DFT results

Task: estimate the r2SCAN+rVV10 result for a gain peak (mostly the O-H stretch of hydrogen-bonded OH bonded to Si) in the infrared difference spectrum (after less before, reacting groups only, field normal to the surface, 20 cm-1 line width) of the step O-SiMe3* + InMe3 → O-InMe2* + SiMe4 (earlier: SiMe3(NMe2) binds at O-H and loses NMe2 as HNMe2) on α-cristobalite SiO2(101) with 4.9 single silanols per nm² (1.6 nm² cell) (remark: such values missed their lab check in r2SCAN+rVV10; the product may have lower forms).
Answer: harmonic vibrational frequency 3484 cm-1

Task: estimate the r2SCAN+rVV10 result for the band of the wag of NH2 bonded to Ru and Si (one mode per cell) at the reacting site after the step Ru(dmbd)(CO)3 → Ru(dmbd)(CO)2* + CO (dmbd = 2,3-dimethylbutadiene) on β-Si$_{3}$N$_{4}$(0001) functionalized with NH$_{2}$ at 6.0/nm² and NH at 6.0/nm² (1.5 nm² cell) (remark: such values missed their lab check in r2SCAN+rVV10; the product may have lower forms).
Answer: harmonic vibrational frequency 948 cm-1